Computed values

According to GGA-PBEsol, the zirconium molybdenum palladium silicide Zr3MoPd2Si3 (space group No. 38) has a lowest q = 0 optical phonon frequency ν_opt (minus sign if imaginary) of 116.1 cm-1.
According to GFN1-xTB (tight binding), In2AlP2As (space group No. 119) (+1.6% biaxial strain in the (001) plane) has a lowest q = 0 optical phonon frequency ν_opt (minus sign if imaginary) of 34.22 cm-1.